Computed values

At the r2SCAN ΔSCF on r2SCAN+rVV10 geometries level, an O atom (bonded to H and C, and to Ru of the surface) of intact adsorbed iPrOH on pristine ruthenium (0001) substrate (adsorbed at a surface density of 0.99 × 10¹⁴ per cm²) (remark: not checked against measurements) shows a core-level O 1s binding-energy shift (relative to O bonded to H and C in gaseous iPrOH, after adding the adsorbate-free surface's work function) of -0.65 eV, an initial-state part of the O 1s shift (relative to O bonded to H and C in gaseous iPrOH, after adding the adsorbate-free surface's work function) of 2.57 eV and a final-state (screening) part of the O 1s shift (relative to O bonded to H and C in gaseous iPrOH, after adding the adsorbate-free surface's work function) of -3.22 eV.
At the r2SCAN+rVV10 level, a freestanding (10-10)-oriented film of wurtzite ZnO (P63mc, 6 cation layers thick) (2×1 supercell, 5 H$_2$O adsorbed on each surface per 34 Å² cell) (remark: not checked against measurements) shows a mean bond length of O bound to 3 cations (at the surface) of 1.92 Å, a mean Bader charge of O bound to 3 cations (at the surface) of -1.27 e, a mean bond length of O bound to 4 cations (at the surface) of 1.96 Å, a mean Bader charge of O bound to 4 cations (at the surface) of -1.27 e, a mean bond length of OH bound to 1 cation (at the surface) of 1.93 Å and a mean Bader charge of OH bound to 1 cation (at the surface) of -0.67 e.
According to DFT-HSE06, H interstitial in amorphous In-Ga-Zn-O (In:Ga:Zn = 4:1:1) (sample #4, 174 atoms) (remark: a learned potential made the glass; not checked against measurements; the RPA puts such levels lower in energy) has a transition level below conduction band (+1/-1, between each charge's most stable site, counting only the hydride at -1) of -1.15 eV.
At the DFT-r2SCAN level, polar orthorhombic Hf$_{0.5}$Zr$_{0.5}$O$_2$ (space group 29) with cation-site Gd at 12.5% and compensating O vacancies on 3.12% of the O sublattice (at zero stress, single quasirandom Hf$_{14}$Zr$_{14}$Gd$_4$O$_{62}$ supercell without domain walls, tensor axes: 1 long axis, 3 along P (P = 0 in fluorite)) (remark: not checked against measurements) shows an elastic constant C11 of 315 GPa, an elastic constant C22 of 371 GPa, an elastic constant C33 of 375 GPa, an elastic constant C23 of 129 GPa, an elastic constant C13 of 108 GPa and an elastic constant C12 of 136 GPa.